Formula	System	Functional	Remark	Result
α-Al2O3(0001) bearing 15.3 bridging OH per nm² (hydroxylated)	reaction O-Ti(OiPr)3* + H2O → O-Ti(OH)(OiPr)2* + iPrOH (co-reactant's ligand exchange; following O-H* + Ti(OiPr)4 → O-Ti(OiPr)3* + iPrOH; the grafted Ti is bonded to one O and two OH of the surface), 1.37 nm² cell	HSE06-D3(BJ)//r2SCAN+rVV10	r2SCAN+rVV10 missed its lab check on barriers	activation energy from the adsorbed state 1.19 eV; ΔE_TS (vs. separated reactants) 0.48 eV; reverse activation barrier E_a,r with respect to the adsorbed products 0.79 eV; effective barrier with desorption included (largest climb from any state to a later one along the reaction path) 1.19 eV
otherwise H-covered Si(110)	reaction I* + H* → HI(g) (recombinative desorption) at two top atoms that face each other across a trough (Ge-I and Ge-H), 1.25 nm² cell	rev-vdW-DF2//r2SCAN+rVV10	r2SCAN+rVV10 missed its lab check on barriers; no saddle was found	activation energy 2.53 eV